C20H14N2S6 (space group P21/c, monoclinic), at 1.5 GPa
functional: HSE06+D3(BJ)
calculated band-gap energy: 1.47 eV

InAl2P3 (space group C2/m, monoclinic), at 1.5 GPa
functional: DFT (PBEsol)
remark: doubtful
orientationally averaged effective hole mass (harmonic average): 0.336 m_e

AgPbSBr (space group P4/nmm, tetragonal)
functional: rVV10
E_form: -0.26 eV/atom

NbS (niobium monosulfide) (space group I41md, tetragonal)
functional: DFT (PBEsol)
elastic modulus C13: 135.9 GPa
elastic modulus C33: 286.9 GPa
elastic modulus C44: 107.3 GPa
Poisson's ratio (Voigt–Reuss–Hill average): 0.277
vL (polycrystal): 7.058 km/s
aggregate shear-wave velocity VS: 3.923 km/s

GaVO4 (space group Pnc2)
functional: r2SCAN meta-GGA
calculated lowest direct bandgap: 2.378 eV

BiAsSb2S3Te3 (space group Pm, monoclinic), in the ScBiSb2S3Te3 lattice
functional: MN12-SX
remark: doubtful
onset of the high-absorption region (α ≥ 10/μm): 1.393 eV

Nb3Mn5Co3Ga (space group P3m1, trigonal)
functional: DFT (PBEsol)
DOS near EF (about ±0.4 eV): 1.198 states/eV per atom
shear modulus (VRH average): 95.56 GPa
Hill-averaged Young's modulus: 255.0 GPa
elastic modulus C11: 401.5 GPa
elastic modulus C12: 186.5 GPa
elastic modulus C13: 184.1 GPa

Pt4GeTe5 (space group R-3m), +2.4% biaxial strain in the (11-20) plane
functional: r2SCAN meta-GGA
mean atomic volume: 22.6 Å³/atom

MnFeGe2 (space group P4/mmm, tetragonal)
functional: DFT (PBEsol)
elastic modulus C12: 176.5 GPa
elastic modulus C13: 137.6 GPa
elastic modulus C33: 313.7 GPa
elastic modulus C44: 35.68 GPa
largest local spin magnetic moment μ_spin: 0.836 Bohr magnetons
Poisson's ratio (Voigt–Reuss–Hill average): 0.375

WSnPtS6 (space group P3m1, trigonal)
functional: HSE06 hybrid DFT
calculated band-gap energy: 0.00 eV

C8H12Cl4N4O2V2 (space group P-1), at 0.5 GPa
functional: r2SCAN+D3(BJ)
largest local spin magnetic moment μ_spin: 0.733 Bohr magnetons

CaPS3 (space group R-3), +3% uniaxial strain along [1-100]
functional: HSE06+D3
mean atomic volume: 24.7 Å³/atom